DFT results

La4Ge5Si2 (space group #10); r²SCAN; electric field gradient (EFG) Vzz at silicon nuclei: -2.77 ×10²¹ V/m²; electric field gradient asymmetry η at the silicon nucleus: 0.35
KCu(CO3)F (space group #26); r2SCAN+U; O 2p orbital occupancy per atom: 4.8; occupied O 2p band centre relative to the VBM: -3.49 eV; F 2p orbital occupancy per atom: 5.7; occupied F 2p band centre relative to the VBM: -3.54 eV
Sr4Al5 (space group #194); r²SCAN; average Bader charge of Sr: 1.18 e; average Bader charge of Al: -0.94 e
CaHfBi (space group #129); r2SCAN+rVV10; bulk modulus K: 63 GPa